Calculated properties

## KLiO8I2 (R-3m), at 5 GPa
PBE results
remark: doubtful
hole effective mass mh* harmonically averaged over directions: 1.915 m_0

## hafnium tin sulfide (HfSnS₄) (Cmmm, no. 65)
PET-OMat-S (machine-learned potential) results
enthalpy of formation: -0.84 eV/atom

## AlIn (P4/mmm), +3% uniaxial strain along [001]
PBE results
remark: doubtful
strain energy: 3.166 meV per atom

## intermetallic GaAlBi₂ (P3m1, no. 156), +3% biaxial strain in the (0001) plane
PET-OMAD-S (machine-learned potential) results
strain energy: 14.78 meV per atom
avg. in-plane stress (+ = tension): 2.343 GPa

## Hf₄Ta₂CN₅ (P3̄m1, no. 164)
r2SCAN results
volumetric mass density: 14.14 g/cm³
average nearest-neighbor distance ⟨dNN⟩: 2.219 Å
lattice parameter a: 3.093 Å
c-axis lattice parameter: 16.41 Å
Ta-site bond length averaged over the 6 nearest neighbours: 2.219 Å

## RuCoNi2 (R3m)
MACE-MPA-0 (machine-learned potential) results
cell volume per atom: 11.9 Å3/atom

## Ba2RuTaO6 (P4/mmm)
PBE results
cell volume per atom: 13.8 Å3/atom

## Li₄PbSe₂I₂ (P4/mmm, no. 123), +1.2% uniaxial strain along [100]
PBE results
theoretical direct band gap: 0.827 eV

## titanium vanadium oxide (Ti₃VO₈) (Cm, no. 8), -1% biaxial strain in the (001) plane
r2SCAN results
maximum local spin moment: 0.970 μB
strain energy: 2.848 meV per atom
avg. in-plane stress (+ = tension): -3.549 GPa

## intermetallic PdPt₅ (P6̄m2, no. 187)
LDA results
enthalpy of formation: 0.05 eV/atom

## Lu2Sc2InGa2N7 (Imm2)
PET-OMAD-S (machine-learned potential) results
cell volume per atom: 11.4 Å3/atom

## rubidium gallium vanadium fluoride (Rb₄GaVF₁₂) (P3̄m1, no. 164), +1.5% uniaxial strain along [0001]
PBEsol results
remark: doubtful
c-axis lattice parameter: 10.34 Å

## NbV3Se8 (C2/m)
PBEsol results
cell volume per atom: 19.1 Å3/atom

## bismuth telluride (Bi₂Te₃) (R3̄m, no. 166), +1.5% biaxial strain in the (0001) plane
PBE+D3(BJ) results
perpendicular strain ε⊥ along the (0001) normal: -1.621 %

## cobalt nickel silicide (Co₂Ni₃Si₁₀) (R3̄m, no. 166)
r2SCAN results
remark: doubtful: it includes the strain energy of another functional's geometry
enthalpy of formation: -0.42 eV/atom

## intermetallic Fe₃CoMnNi (P4mm, no. 99), on the lattice of Fe3CoPdNi
PBEsol results
magnetic moment per atom: 2.02 μB/atom

## intermetallic MnBi (P6₃/mmc, no. 194), +2.4% biaxial strain in the (0001) plane, other dimensions held
rVV10 results
magnetic moment per atom: 1.76 μB/atom
measured: unstrained MnBi (P63/mmc): saturation moment per atom 1.98 μB (0 K)

## gallium aluminum oxide (GaAl₃O₆) (R3, no. 146)
LDA results
cell volume per atom: 8.6 Å3/atom

## Hf₂ZrGeO₈ (C2/m, no. 12)
SevenNet-0 (machine-learned potential) results
remark: doubtful: it relaxed to a cell whose proportions differ from the given one's by over 8%
enthalpy of formation: -2.84 eV/atom

## LuFeO3 (P63cm), -2.4% uniaxial strain along [0001]
PBE results
magnetic moment per atom: 0.81 μB/atom
measured: unstrained LuFeO3 (orthoferrite, Pnma): saturation moment per atom 0.0108 μB (in a saturating field, weak ferromagnetic moment of canted antiferromagnet)

## TaSi₅Ge₆ (C2, no. 5)
PBE results
remark: doubtful
electronic density of states near the Fermi level (within about 0.4 eV): 0.290 states/eV per atom

## Zn₄SO₇ (F4̄3m, no. 216)
PET-MAD-S 1.6 (machine-learned potential) results
longitudinal sound velocity vl (polycrystalline): 6.169 km s⁻¹
speed of sound (shear waves, polycrystal): 2.614 km s⁻¹
Debye temperature (elastic): 390.3 K

## B2 KI, +2.4% biaxial strain in the (110) plane, other dimensions held
PET-OMAD-S+D3(BJ) (machine-learned potential) results
strain energy: 4.812 meV per atom
avg. in-plane stress (+ = tension): 0.859 GPa

## Mg2SnSiO6 (R3), +1.5% biaxial strain in the (0001) plane
PBE0 results
theoretical direct band gap: 5.634 eV